First-principles data

C on O's site with added H near the interface of amorphous Al2O3 on amorphous InGaZn4O7, 0.3 Å into the amorphous Al2O3 from interface 1 | HSE06 (remark: one site in one model; this method missed its lab check) | isotropic C-13 hyperfine coupling of the atom with the most spin (charge state +2) 60.9 MHz
substitutional C on an O site with added H near the amorphous HfO2/amorphous InGaZnO4 interface, depth in a-InGaZnO4 = 0.9 Å, relative to interface 1 | HSE06 (remark: one site in one model; this method missed its lab check) | isotropic C-13 hyperfine coupling of the atom with the most spin (charge state 0) 67.5 MHz